compound & symmetry & functional & calculated E_gap [eV] & lab value \\
\hline
Tl3YBi2S6 & C2/m & HSE06 & 1.52 & - \\
VTe2 (vanadium(IV) telluride) & P-6m2, #187 & HSE06 & 0.22 & - \\
Ag2Cu3F10 & C2/m, #12 & HSE06 & 0.00 & - \\
GeTe (germanium(II) telluride) & Pnma, #62 & HSE06 & 0.54 & GeTe (R3m): optical gap 0.8 eV (crystalline, approximate absorption edge, probably Burstein-shifted above the true gap) \\
LiGaRh4O8 & F-43m, #216 & HSE06 & 2.68 & - \\
La3GdCu2O8 & P4mm, #99 & HSE06 & 2.18 & - \\
Ca2AsCl & C2/c, #15 & HSE06 & 2.04 & - \\
Cs3NaIn2Br6 & C2/m, #12 & HSE06 & 3.42 & - \\
La4ZnGaO & Cmcm, #63 & r²SCAN & 0.00 & - \\
Li5Mn6O12 & P1, #1 & HSE06 & 2.70 & - \\
KLuBeSe3 & Cmcm, #63 & HSE06 & 2.94 & - \\
Cd(OH)Br (cadmium hydroxide bromide) & P63mc, #186 & HSE06 & 2.90 & - \\